Relaxed structures from a DFT study of Al on Si's site next to P on Si's site in ZrSiO4 (I41/amd)

They can include metastable forms, forms that only their symmetry keeps from distorting, and reference structures, such as a clean host or a free molecule. Many lattices were held, and may come from another functional. Learned potentials proposed many of the starting structures, and made any amorphous part.

A supercell with the defect (1 Al, 64 O, 1 P, 14 Si and 16 Zr atoms), relaxed in r2SCAN:
96
Lattice="6.6228 6.6228 5.988 -6.6228 -6.6228 5.988 6.6228 -6.6228 -5.988" pbc="T T T"
O 6.623 -6.184 -4.827
Si 6.623 -4.959 -3.752
O 5.403 -4.958 -2.685
O 7.843 -4.958 -2.685
Zr 3.284 -4.962 -2.218
O 3.315 -9.494 -1.823
O 3.323 -7.066 -1.823
O 3.329 -2.868 -1.81
O 9.916 -2.868 -1.81
O 6.623 -2.877 -1.184
Zr 6.623 -4.971 -0.753
Si 3.308 -8.279 -0.746
Si 3.319 -1.656 -0.735
Si 9.926 -1.656 -0.736
O 2.095 -4.969 -0.273
O 4.538 -4.965 -0.313
O 2.073 -8.28 0.307
O 4.519 -8.272 0.328
O 2.093 -1.655 0.328
O 11.153 -1.655 0.328
O 4.525 -1.664 0.357
O 8.72 -1.664 0.357
Zr 0 -1.657 0.741
Zr 6.623 -1.625 0.68
Zr 0 -8.278 0.777
Si 3.328 -4.966 0.769
O 0 -10.372 1.134
O 0 -6.195 1.147
O 6.623 0.371 1.08
O 6.623 -6.181 1.171
O 0 -3.741 1.178
O 6.623 -3.725 1.192
O 3.33 -6.19 1.837
O 3.336 -3.741 1.839
O 3.327 0.43 1.819
O 9.919 0.43 1.819
Zr 3.322 -8.285 2.25
Si 0 -4.976 2.233
Si 6.623 -4.963 2.239
Al 6.623 1.653 2.241
Zr 3.276 -1.65 2.26
Zr 9.969 -1.649 2.26
O -1.217 -8.298 2.649
O 1.217 -8.297 2.649
O -1.216 -1.635 2.652
O 1.216 -1.635 2.652
O 5.441 -1.646 2.758
O 7.805 -1.646 2.759
O -1.224 -4.98 3.299
O 1.224 -4.98 3.299
O 5.409 -4.972 3.326
O 7.837 -4.971 3.326
O 5.362 1.66 3.426
O 7.884 1.66 3.425
Si 0 -8.295 3.72
Zr -3.306 -4.972 3.749
Zr 3.306 -4.973 3.749
P 6.623 -1.656 3.74
Si 0 -1.64 3.728
Zr 3.339 1.661 3.77
O -3.303 -7.063 4.179
O 3.302 -7.063 4.179
O 3.308 -2.872 4.165
O 3.3 -0.444 4.165
O 6.623 -2.843 4.723
O 6.623 -0.491 4.746
O 0 -7.07 4.767
O 0 -2.872 4.76
O 0 -0.431 4.803
O 6.622 3.769 4.83
Zr 0 -4.963 5.25
Zr 6.623 -5.008 5.224
Si 3.314 -1.657 5.242
Zr 6.623 1.697 5.21
O -4.539 -4.963 5.671
O -2.106 -4.969 5.65
O 2.106 -4.97 5.651
O 4.539 -4.964 5.671
O 2.085 1.658 5.675
O 4.528 1.653 5.715
O 4.549 -1.658 6.295
O 2.104 -1.65 6.316
Si -3.31 -4.968 6.741
Si 3.31 -4.968 6.741
Zr 0 -1.689 6.71
Si 3.295 1.657 6.757
O 0 -3.707 7.05
O -3.304 -3.746 7.808
O 3.303 -3.745 7.807
O 3.293 0.433 7.826
O 3.287 2.882 7.827
Zr 3.3 -1.662 8.238
O -1.223 -1.666 8.661
O 1.222 -1.666 8.662
Si 0 -1.658 9.72
O 0 -0.438 10.797

A supercell with the defect (1 Al, 64 O, 1 P, 14 Si and 16 Zr atoms), relaxed in HSE06:
96
Lattice="6.6228 6.6228 5.988 -6.6228 -6.6228 5.988 6.6228 -6.6228 -5.988" pbc="T T T"
O 6.623 -6.181 -4.832
Si 6.623 -4.959 -3.752
O 5.406 -4.958 -2.68
O 7.84 -4.958 -2.68
Zr 3.281 -4.963 -2.216
O 3.316 -9.492 -1.827
O 3.322 -7.07 -1.826
O 3.328 -2.865 -1.814
O 9.918 -2.865 -1.814
O 6.623 -2.873 -1.179
Zr 6.623 -4.972 -0.754
Si 3.307 -8.28 -0.746
Si 3.319 -1.656 -0.736
Si 9.926 -1.656 -0.736
O 2.099 -4.968 -0.277
O 4.534 -4.964 -0.317
O 2.076 -8.281 0.312
O 4.515 -8.273 0.332
O 2.095 -1.655 0.332
O 11.15 -1.655 0.332
O 4.522 -1.663 0.361
O 8.723 -1.663 0.361
Zr 0 -1.657 0.74
Zr 6.623 -1.621 0.678
Zr 0 -8.278 0.782
Si 3.328 -4.966 0.77
O 0 -10.375 1.13
O 0 -6.192 1.145
O 6.623 0.373 1.072
O 6.623 -6.178 1.165
O 0 -3.743 1.173
O 6.623 -3.728 1.186
O 3.329 -6.187 1.842
O 3.334 -3.744 1.843
O 3.325 0.433 1.824
O 9.92 0.432 1.824
Zr 3.324 -8.287 2.25
Si 0 -4.975 2.233
Si 6.623 -4.963 2.238
Al 6.623 1.654 2.241
Zr 3.273 -1.649 2.261
Zr 9.973 -1.649 2.261
O -1.214 -8.297 2.645
O 1.214 -8.297 2.645
O -1.213 -1.635 2.647
O 1.213 -1.635 2.647
O 5.443 -1.644 2.757
O 7.802 -1.645 2.757
O -1.221 -4.978 3.303
O 1.221 -4.978 3.303
O 5.412 -4.973 3.33
O 7.834 -4.973 3.33
O 5.365 1.66 3.433
O 7.881 1.66 3.433
Si 0 -8.295 3.72
Zr -3.305 -4.973 3.749
Zr 3.305 -4.974 3.749
P 6.623 -1.655 3.741
Si 0 -1.639 3.727
Zr 3.342 1.66 3.772
O -3.303 -7.067 4.174
O 3.303 -7.067 4.174
O 3.307 -2.869 4.161
O 3.301 -0.448 4.162
O 6.622 -2.84 4.726
O 0 -7.073 4.77
O 0 -2.867 4.764
O 6.623 -0.494 4.75
O 0 -0.434 4.806
O 6.622 3.772 4.833
Zr 6.623 -5.012 5.223
Si 3.316 -1.657 5.242
Zr 6.623 1.7 5.211
Zr 0 -4.962 5.251
O -2.11 -4.97 5.646
O 2.11 -4.97 5.647
O -4.536 -4.965 5.666
O 4.536 -4.965 5.666
O 2.089 1.658 5.671
O 4.524 1.654 5.712
O 2.107 -1.651 6.32
O 4.547 -1.658 6.3
Si -3.311 -4.968 6.741
Si 3.311 -4.969 6.741
Zr 0 -1.691 6.706
Si 3.295 1.657 6.758
O 0 -3.709 7.042
O -3.302 -3.748 7.811
O 3.302 -3.749 7.811
O 3.294 0.436 7.83
O 3.289 2.879 7.831
Zr 3.298 -1.664 8.238
O -1.219 -1.667 8.656
O 1.219 -1.667 8.656
Si 0 -1.658 9.718
O 0 -0.442 10.799

A supercell with the defect (1 Al, 64 O, 1 P, 14 Si and 16 Zr atoms), relaxed in PBEsol:
96
Lattice="6.6228 6.6228 5.988 -6.6228 -6.6228 5.988 6.6228 -6.6228 -5.988" pbc="T T T"
O 6.623 -6.186 -4.838
Si 6.623 -4.958 -3.752
O 5.4 -4.957 -2.673
O 7.846 -4.957 -2.673
Zr 3.284 -4.962 -2.218
O 3.316 -9.497 -1.833
O 3.324 -7.064 -1.834
O 3.33 -2.871 -1.821
O 9.916 -2.871 -1.821
O 6.623 -2.88 -1.172
Zr 6.623 -4.971 -0.753
Si 3.31 -8.279 -0.746
Si 3.32 -1.656 -0.735
Si 9.926 -1.656 -0.735
O 2.092 -4.97 -0.284
O 4.54 -4.964 -0.325
O 2.071 -8.28 0.318
O 4.522 -8.272 0.34
O 2.09 -1.654 0.339
O 11.156 -1.654 0.339
O 4.528 -1.665 0.369
O 8.718 -1.665 0.369
Zr 0 -1.656 0.742
Zr 6.623 -1.626 0.68
Zr 0 -8.278 0.775
Si 3.328 -4.966 0.769
O 0 -10.369 1.122
O 0 -6.198 1.136
O 6.623 0.369 1.07
O 6.623 -6.185 1.16
O 0 -3.737 1.167
O 6.623 -3.723 1.179
O 3.33 -6.193 1.849
O 3.336 -3.739 1.85
O 3.327 0.427 1.831
O 9.918 0.427 1.831
Zr 3.322 -8.285 2.25
Si 0 -4.976 2.233
Si 6.623 -4.964 2.239
Al 6.623 1.654 2.241
Zr 3.277 -1.65 2.261
Zr 9.969 -1.65 2.261
O -1.22 -8.298 2.638
O 1.22 -8.298 2.638
O -1.219 -1.634 2.64
O 1.219 -1.634 2.641
O 5.437 -1.646 2.745
O 7.809 -1.646 2.746
O -1.227 -4.98 3.31
O 1.227 -4.98 3.311
O 5.406 -4.972 3.337
O 7.839 -4.972 3.337
O 5.361 1.66 3.435
O 7.885 1.66 3.435
Si 0 -8.296 3.72
Zr -3.306 -4.973 3.749
Zr 3.306 -4.973 3.749
P 6.623 -1.655 3.739
Si 0 -1.639 3.728
Zr 3.339 1.661 3.77
O -3.302 -7.06 4.167
O 3.302 -7.06 4.167
O 3.307 -2.875 4.155
O 3.299 -0.441 4.154
O 6.622 -2.845 4.736
O 0 -7.067 4.777
O 0 -2.875 4.771
O 6.622 -0.486 4.758
O 0 -0.428 4.815
O 6.623 3.766 4.841
Zr 0 -4.964 5.248
Zr 6.623 -5.007 5.224
Si 3.313 -1.656 5.242
Zr 6.623 1.697 5.212
O -2.103 -4.97 5.64
O 2.103 -4.971 5.64
O -4.541 -4.963 5.66
O 4.541 -4.963 5.66
O 2.083 1.659 5.663
O 4.531 1.653 5.704
O 4.551 -1.657 6.307
O 2.1 -1.649 6.328
Si -3.31 -4.968 6.741
Si 3.31 -4.968 6.741
Zr 0 -1.688 6.71
Si 3.295 1.656 6.757
O 0 -3.706 7.04
O -3.304 -3.743 7.819
O 3.303 -3.743 7.819
O 3.293 0.43 7.837
O 3.287 2.884 7.838
Zr 3.301 -1.662 8.238
O -1.225 -1.666 8.65
O 1.225 -1.666 8.65
Si 0 -1.658 9.72
O 0 -0.436 10.808

A supercell with the defect (1 Al, 64 O, 1 P, 14 Si and 16 Zr atoms), relaxed in RPBE:
96
Lattice="6.6228 6.6228 5.988 -6.6228 -6.6228 5.988 6.6228 -6.6228 -5.988" pbc="T T T"
O 6.623 -6.19 -4.829
Si 6.623 -4.959 -3.752
O 5.395 -4.958 -2.683
O 7.85 -4.958 -2.683
Zr 3.284 -4.963 -2.217
O 3.315 -9.501 -1.824
O 3.324 -7.06 -1.825
O 3.331 -2.875 -1.812
O 9.915 -2.875 -1.812
O 6.623 -2.883 -1.181
Zr 6.623 -4.971 -0.753
Si 3.309 -8.279 -0.746
Si 3.32 -1.656 -0.736
Si 9.926 -1.656 -0.736
O 2.087 -4.971 -0.274
O 4.544 -4.965 -0.316
O 2.067 -8.28 0.31
O 4.526 -8.271 0.33
O 2.086 -1.655 0.329
O 11.16 -1.655 0.329
O 4.531 -1.665 0.36
O 8.715 -1.665 0.36
Zr 0 -1.656 0.74
Zr 6.623 -1.624 0.681
Zr 0 -8.278 0.779
Si 3.328 -4.967 0.769
O 0 -10.366 1.132
O 0 -6.2 1.146
O 6.623 0.366 1.081
O 6.623 -6.19 1.17
O 0 -3.732 1.177
O 6.623 -3.719 1.189
O 3.33 -6.197 1.839
O 3.336 -3.735 1.84
O 3.329 0.423 1.822
O 9.916 0.423 1.822
Zr 3.323 -8.286 2.249
Si 0 -4.975 2.233
Si 6.623 -4.964 2.238
Al 6.623 1.654 2.241
Zr 3.275 -1.65 2.26
Zr 9.97 -1.65 2.26
O -1.224 -8.298 2.648
O 1.224 -8.298 2.648
O -1.223 -1.634 2.649
O 1.222 -1.634 2.65
O 5.432 -1.644 2.75
O 7.813 -1.644 2.751
O -1.231 -4.979 3.301
O 1.231 -4.979 3.301
O 5.402 -4.972 3.328
O 7.843 -4.971 3.328
O 5.357 1.661 3.425
O 7.889 1.661 3.425
Si 0 -8.295 3.721
Zr -3.306 -4.973 3.749
Zr 3.306 -4.973 3.749
P 6.623 -1.654 3.74
Si 0 -1.639 3.728
Zr 3.339 1.66 3.771
O -3.302 -7.056 4.177
O 3.302 -7.056 4.177
O 3.308 -2.879 4.164
O 3.299 -0.437 4.164
O 6.622 -2.849 4.731
O 0 -7.062 4.768
O 0 -2.88 4.76
O 6.622 -0.48 4.753
O 0 -0.424 4.805
O 6.623 3.762 4.831
Zr 0 -4.963 5.25
Zr 6.623 -5.008 5.224
Si 3.314 -1.657 5.242
Zr 6.623 1.698 5.212
O -2.099 -4.97 5.649
O 2.099 -4.97 5.649
O -4.545 -4.963 5.67
O 4.545 -4.963 5.67
O 2.079 1.658 5.672
O 4.536 1.652 5.714
O 4.555 -1.657 6.298
O 2.096 -1.649 6.318
Si -3.31 -4.968 6.741
Si 3.31 -4.969 6.741
Zr 0 -1.689 6.708
Si 3.295 1.656 6.757
O 0 -3.702 7.05
O -3.302 -3.739 7.81
O 3.302 -3.739 7.81
O 3.292 0.426 7.827
O 3.286 2.888 7.828
Zr 3.3 -1.663 8.237
O -1.229 -1.668 8.659
O 1.229 -1.668 8.659
Si 0 -1.658 9.719
O 0 -0.433 10.798
